Computed values

Formula & Symmetry & Case & expt. & Theory & Remark & Result \\
\hline
B2 MgAg & Pm-3m & - & density 6.042 g/cm³ (single crystal, 298 K), a = 3.287 Å (CsCl type (B2)) & DFT-PBEsol & - & density 6.205 g/cm³; mean distance to the nearest neighbour 2.843 Å; lattice constant a 3.283 Å; mean distance from the Mg site to its 8 nearest neighbours 2.843 Å \\
Ge3Si & P-6m2 & -3% uniaxial strain along [0001] & - & DFT-PBEsol & without LO-TO splitting & top optical phonon 406 cm⁻¹ \\
MgMn$_{2}$Se$_{4}$ & #227 & non-spin-polarized & - & DFT-r2SCAN & doubtful: it includes the strain energy of another functional's geometry & energy relative to the ferromagnetic start 1699 meV per Mn atom \\
TiPtSi & Pnma & +1% biaxial strain in the (010) plane & - & DFT-PBE & - & calculated band gap 0.0 eV \\
Mo$_{2}$Nb$_{2}$Se$_{5}$Te$_{3}$ & #6 & - & - & r2SCAN+D3(BJ) & - & density of states within about 0.4 eV of the Fermi level 0.376 states/eV per atom \\
Al$_{2}$GaInO$_{6}$ & #146 & - & - & DFT (LDA) & - & mean electron mass 0.33 electron masses \\
Zn2SeTe & P3m1 & +1% uniaxial strain along [0001] & - & DFT-PBE & - & mean transverse strain -0.215 % \\
GePbSi$_{14}$ & #111 & +1% (100) biaxial strain & - & PET-MAD-S 1.6 (machine-learned potential) & - & energy relative to the unstrained cell 1.865 meV/atom; mean in-plane stress, positive in tension 1.350 GPa \\
Cu$_{5}$PdSn$_{2}$ & #6 & -1% [100] uniaxial strain & - & DFT-r2SCAN & - & calculated band gap 0.0 eV \\
half-Heusler NiSiTi & - & +1.6% [111] uniaxial strain & - & DFT-PBE & - & lowest optical phonon at the zone centre (negative if imaginary) 282.3 cm⁻¹ \\
Cu2PdSn & P21/m & - & - & DFT-r2SCAN & - & density of states within about 0.2 eV of the Fermi level 0.340 states/eV per atom \\
BiMg$_{2}$O$_{12}$Sb$_{3}$ & #35 & - & - & DFT-PBEsol & - & volume 12 Å³ per atom \\
NiPd$_{2}$PtSi$_{4}$ & #6 & -0.8% (001) biaxial strain & - & DFT-PBE & - & density of states within about 0.2 eV of the Fermi level 0.288 states/eV per atom; energy relative to the unstrained cell 1.396 meV/atom; mean in-plane stress, positive in tension -1.917 GPa \\
CHf$_{2}$N$_{2}$V & #71 & -1.2% (001) biaxial strain & - & DFT-PBE & doubtful & longest distance from N to its first shell of neighbours 2.272 Å; strain normal to the (001) plane 0.893 % \\
CrLi$_{2}$O$_{4}$V & #12 & -3% [001] uniaxial strain & - & PET-OMat-S (machine-learned potential) & - & energy relative to the unstrained cell 5.939 meV/atom; uniaxial stress, positive in tension -6.880 GPa \\
Ge$_{2}$Mn & #140 & - & - & DFT-PBEsol & - & density of states within about 0.2 eV of the Fermi level 0.594 states/eV per atom; spin polarisation near the Fermi level -4.52 %; largest spin moment on one atom 1.580 μB \\
F$_{5}$O$_{7}$V$_{6}$ & #38 & Amm2 configuration, 62% heteroatomic pairs & - & WC & - & net moment 0.6 μB per atom \\
Cr4ZrVC4 & C2/m & - & - & PET-OMat-S (machine-learned potential) & - & lowest optical phonon at the zone centre (negative if imaginary) 127.0 cm⁻¹ \\
Fe$_{2}$PdRu & #123 & - & - & PET-OMat-S (machine-learned potential) & - & volume 14 Å³ per atom \\
HfNTi & #65 & - & - & DFT-PBE & - & volume 14 Å³ per atom \\
AuCuSn2 & P3m1 & -3.6% biaxial strain in the (0001) plane & - & DFT-r2SCAN & - & volume 20 Å³ per atom \\
MoS$_{8}$WZr$_{2}$ & #156 & P = 3 GPa & - & DFT (LDA) & doubtful & density of states within about 0.4 eV of the Fermi level 0.176 states/eV per atom \\
Al$_{3}$CoIr$_{2}$ & #12 & +2.4% [010] uniaxial strain & - & SevenNet-0 (machine-learned potential) & - & energy relative to the unstrained cell 1.922 meV/atom; uniaxial stress, positive in tension 2.159 GPa \\
H$_{4}$Na$_{2}$Pt & #139 & +3% (100) biaxial strain & - & DFT (LDA) & - & mean electron mass 0.51 electron masses \\